{"compound": "barium europium fluoride BaEu₂F₈", "space_group": "C2/m, #12", "method": "HSE06", "calculated energy band gap [eV]": 5.25}
{"compound": "ZnCr₃O(PO₄)₃", "space_group": "P2₁/m, #11", "method": "HSE06", "calculated energy band gap [eV]": 3.56}
{"compound": "In₂SeS₂", "space_group": "I4₁md, #109", "method": "GW (G0W0@r2SCAN)", "calculated energy band gap [eV]": 3.21}
{"compound": "ZrTi₃Bi₂ intermetallic", "space_group": "C2/m, #12", "method": "r2SCAN", "calculated energy band gap [eV]": 0.00}
{"compound": "barium platinum oxide Ba₃PtO₅", "space_group": "P4/mbm, #127", "method": "HSE06", "calculated energy band gap [eV]": 0.19}
{"compound": "Rb₂GeCl₆", "space_group": "Fm3̄m, #225", "method": "HSE06", "calculated energy band gap [eV]": 3.26}
{"compound": "strontium bismuth antimonide SrBiSb", "space_group": "P2₁/m, #11", "method": "r2SCAN+rVV10", "calculated energy band gap [eV]": 0.00}
{"compound": "rubidium lithium uranium sulfide Rb₂LiUS₄", "space_group": "P2/m, #10", "method": "HSE06", "calculated energy band gap [eV]": 2.34}
{"compound": "potassium magnesium vanadium fluoride K₃Mg₂VF₉", "space_group": "P3̄m1, #164", "method": "HSE06", "calculated energy band gap [eV]": 4.09}
{"compound": "sodium lithium iron hydride Na₃LiFeH₆", "space_group": "R3̄m, #166", "method": "r2SCAN", "calculated energy band gap [eV]": 1.79}
{"compound": "cadmium beryllium telluride CdBeTe₂", "space_group": "Pna2₁, #33", "method": "HSE06", "calculated energy band gap [eV]": 2.73}
{"compound": "RbNaTiS3", "space_group": "Cmcm", "method": "HSE06", "calculated energy band gap [eV]": 2.27}